DFT results

At the HSE level, O_i near the a-HfO2/a-In2O3 interface (charge-dependent bonding (0: 3 Hf + 1 O, -2: 3 Hf), 3.4 Å within a-HfO2 from interface 2) (remark: one site in one model; a metastable level; its depth differs with its charge; this method missed its lab check; includes rebonding) shows a vertical transition level relative to the a-In2O3 valence band maximum, q = -2 → -1 of 0.64 eV, a reorganization energy in the final charge state, q = -2 → -1 of 1.33 eV and a total mass-weighted displacement, -1/-2 of 10.9 amu^½ Å.